First-principles data

compound & space group & functional & result \\
\hline
Y$_{2}$Pt$_{3}$AuGe$_{4}$ & P$\bar{4}$m2 & r²SCAN & electrons per atom (filled shells, Ge 4s) 1.4; band centre from the Fermi level (filled shells, Ge 4s) -9.49 eV; electrons per atom (filled shells, Ge 4p) 2.9; band centre from the Fermi level (filled shells, Ge 4p) -4.10 eV \\
Rb$_{2}$Ag(BF$_{4}$)F$_{2}$ & P1 & r²SCAN & electrons per atom (filled shells, Rb 4p) 6.0; band centre from the valence band top (filled shells, Rb 4p) -9.22 eV; electrons per atom (filled shells, Ag 4d) 9.8; band centre from the valence band top (filled shells, Ag 4d) -1.27 eV; electrons per atom (filled shells, B 2p) 0.8; band centre from the valence band top (filled shells, B 2p) -7.29 eV \\
VFeGaC & P$\bar{3}$m1 & r²SCAN & electrons per atom (filled shells, V 3d) 3.9; band centre from the Fermi level (filled shells, V 3d) -2.74 eV; electrons per atom (filled shells, Fe 3d) 6.6; band centre from the Fermi level (filled shells, Fe 3d) -2.98 eV; electrons per atom (filled shells, Ga 4s) 1.2; band centre from the Fermi level (filled shells, Ga 4s) -6.90 eV \\
LiAg4F5 & I4 & r²SCAN & electrons per atom (filled shells, Ag 4d) 9.9; band centre from the valence band top (filled shells, Ag 4d) -1.52 eV; electrons per atom (filled shells, F 2p) 5.7; band centre from the valence band top (filled shells, F 2p) -3.37 eV \\
FrTcF6 & R-3m & r²SCAN & electrons per atom (filled shells, Tc 4d) 4.2; band centre from the valence band top (filled shells, Tc 4d) -4.67 eV; electrons per atom (filled shells, F 2p) 5.5; band centre from the valence band top (filled shells, F 2p) -4.06 eV \\
SrMgPaN$_{3}$ & P2$_{1}$/m & r²SCAN & electrons per atom (filled shells, Pa 6d) 2.2; band centre from the valence band top (filled shells, Pa 6d) -2.39 eV; electrons per atom (filled shells, Pa 5f) 1.6; band centre from the valence band top (filled shells, Pa 5f) -1.07 eV; electrons per atom (filled shells, N 2p) 4.3; band centre from the valence band top (filled shells, N 2p) -1.47 eV \\
Ag$_{2}$Ir$_{3}$O$_{8}$ & C2/m & r²SCAN & electrons per atom (filled shells, Ag 4d) 9.7; band centre from the Fermi level (filled shells, Ag 4d) -2.70 eV; electrons per atom (filled shells, Ir 5d) 6.6; band centre from the Fermi level (filled shells, Ir 5d) -3.72 eV; electrons per atom (filled shells, O 2p) 4.8; band centre from the Fermi level (filled shells, O 2p) -4.73 eV \\
Ba$_{2}$SbBr & C2/c & r²SCAN+rVV10 & electrons per atom (filled shells, Ba 5p) 6.0; band centre from the valence band top (filled shells, Ba 5p) -13.44 eV; electrons per atom (filled shells, Sb 5s) 1.8; band centre from the valence band top (filled shells, Sb 5s) -7.44 eV; electrons per atom (filled shells, Sb 5p) 5.0; band centre from the valence band top (filled shells, Sb 5p) -0.63 eV \\
NbHfBi3O9 & P21 & r²SCAN & electrons per atom (filled shells, Bi 6s) 1.8; band centre from the valence band top (filled shells, Bi 6s) -7.88 eV; electrons per atom (filled shells, Bi 6p) 1.3; band centre from the valence band top (filled shells, Bi 6p) -3.39 eV; electrons per atom (filled shells, Hf 5d) 1.7; band centre from the valence band top (filled shells, Hf 5d) -3.26 eV \\
Au$_{2}$Zn$_{3}$Al & Cmcm & r²SCAN & electrons per atom (filled shells, Au 5d) 9.7; band centre from the Fermi level (filled shells, Au 5d) -5.51 eV; electrons per atom (filled shells, Zn 3d) 10; band centre from the Fermi level (filled shells, Zn 3d) -7.69 eV; electrons per atom (filled shells, Al 3p) 3.0; band centre from the Fermi level (filled shells, Al 3p) -3.90 eV \\
BaGa$_{2}$O$_{4}$ & C2 & r²SCAN & electrons per atom (filled shells, O 2p) 5.1; band centre from the valence band top (filled shells, O 2p) -1.43 eV \\
Rb2HgPo & Fm-3m & r²SCAN+rVV10 & electrons per atom (filled shells, Rb 4p) 6.0; band centre from the valence band top (filled shells, Rb 4p) -11.13 eV; electrons per atom (filled shells, Hg 5d) 10; band centre from the valence band top (filled shells, Hg 5d) -6.37 eV; electrons per atom (filled shells, Po 6p) 5.3; band centre from the valence band top (filled shells, Po 6p) -0.46 eV \\
Co$_{2}$PdTe$_{4}$ & Fd$\bar{3}$m & r²SCAN & electrons per atom (filled shells, Te 5p) 4.2; band centre from the Fermi level (filled shells, Te 5p) -3.62 eV \\
Sr2Ag4In3Ga & P-4m2 & r²SCAN & electrons per atom (filled shells, Ga 4s) 1.4; band centre from the Fermi level (filled shells, Ga 4s) -5.88 eV; electrons per atom (filled shells, Ga 4p) 2.5; band centre from the Fermi level (filled shells, Ga 4p) -2.40 eV \\
Sc$_{4}$AuGaC$_{2}$ & P$\bar{6}$m2 & r²SCAN & electrons per atom (filled shells, Sc 3d) 1.7; electrons per atom (filled shells, Au 5d) 9.7; band centre from the Fermi level (filled shells, Au 5d) -5.09 eV; electrons per atom (filled shells, Ga 4s) 1.4; band centre from the Fermi level (filled shells, Ga 4s) -5.51 eV; electrons per atom (filled shells, Ga 4p) 2.3 \\
La$_{6}$Sb$_{3}$P$_{2}$Se & C2/m & r²SCAN+rVV10 & electrons per atom (filled shells, La 5d) 2.0; electrons per atom (filled shells, La 4f) 0.2; band centre from the Fermi level (filled shells, La 4f) -1.84 eV; electrons per atom (filled shells, Sb 5s) 1.5; band centre from the Fermi level (filled shells, Sb 5s) -8.82 eV; electrons per atom (filled shells, Sb 5p) 3.7 \\
Ba$_{2}$Zn$_{7}$Ga & P$\bar{4}$m2 & r²SCAN & electrons per atom (filled shells, Ba 5p) 6.0; band centre from the Fermi level (filled shells, Ba 5p) -13.53 eV; electrons per atom (filled shells, Zn 3d) 10; band centre from the Fermi level (filled shells, Zn 3d) -7.35 eV; electrons per atom (filled shells, Ga 4s) 1.7; band centre from the Fermi level (filled shells, Ga 4s) -5.97 eV \\
CsCr$_{3}$F$_{9}$ & P6/mmm & r²SCAN+U & electrons per atom (filled shells, Cs 5p) 6.0; band centre from the Fermi level (filled shells, Cs 5p) -9.54 eV; electrons per atom (filled shells, Cr 3d) 4.0; band centre from the Fermi level (filled shells, Cr 3d) -4.31 eV; electrons per atom (filled shells, F 2p) 5.7; band centre from the Fermi level (filled shells, F 2p) -6.93 eV \\
Tl$_{2}$YUSe$_{4}$ & P2/m & r²SCAN+rVV10 & electrons per atom (filled shells, Tl 6s) 1.9; band centre from the valence band top (filled shells, Tl 6s) -5.88 eV; electrons per atom (filled shells, Tl 6p) 0.9; electrons per atom (filled shells, Y 4d) 1.8; electrons per atom (filled shells, U 6d) 2.0; electrons per atom (filled shells, U 5f) 3.1 \\
Ca5Sn2Bi6 & Pbam & r²SCAN+rVV10 & electrons per atom (filled shells, Sn 5s) 1.5; band centre from the Fermi level (filled shells, Sn 5s) -7.91 eV; electrons per atom (filled shells, Sn 5p) 2.7; electrons per atom (filled shells, Bi 6s) 1.8; band centre from the Fermi level (filled shells, Bi 6s) -11.01 eV; electrons per atom (filled shells, Bi 6p) 4.1 \\
PbTl2Ca7N2 & Cmmm & r²SCAN & electrons per atom (filled shells, Tl 6s) 1.6; band centre from the Fermi level (filled shells, Tl 6s) -6.32 eV; electrons per atom (filled shells, Tl 6p) 2.8; band centre from the Fermi level (filled shells, Tl 6p) -1.11 eV; electrons per atom (filled shells, Pb 6s) 1.7; band centre from the Fermi level (filled shells, Pb 6s) -7.94 eV \\
Ti$_{2}$Ge$_{3}$Si & C222$_{1}$ & r²SCAN & electrons per atom (filled shells, Ti 3d) 3.1; band centre from the Fermi level (filled shells, Ti 3d) -1.78 eV; electrons per atom (filled shells, Ge 4s) 1.4; band centre from the Fermi level (filled shells, Ge 4s) -8.57 eV; electrons per atom (filled shells, Ge 4p) 2.7; band centre from the Fermi level (filled shells, Ge 4p) -3.85 eV \\
V$_{7}$Ga$_{3}$ & C2/m & r²SCAN & electrons per atom (filled shells, V 3d) 3.9; band centre from the Fermi level (filled shells, V 3d) -1.60 eV; electrons per atom (filled shells, Ga 4s) 1.2; band centre from the Fermi level (filled shells, Ga 4s) -7.13 eV; electrons per atom (filled shells, Ga 4p) 2.7; band centre from the Fermi level (filled shells, Ga 4p) -2.90 eV \\
Ca$_{11}$Mg$_{9}$Zn$_{4}$ & Cmmm & r²SCAN & electrons per atom (filled shells, Zn 3d) 10; band centre from the Fermi level (filled shells, Zn 3d) -7.28 eV \\